Computed values

formula; method; remark; electron barrier [eV]; hole barrier [eV]
Hf/InGaAs2(001) stack; r2SCAN with HSE06 band edges; "this method failed a lab check: a barrier's change between two contacts on one III–V crystal; this method failed a lab check: a barrier's change between two nitrides or other such compounds on Si or Ge"; -0.156; 0.675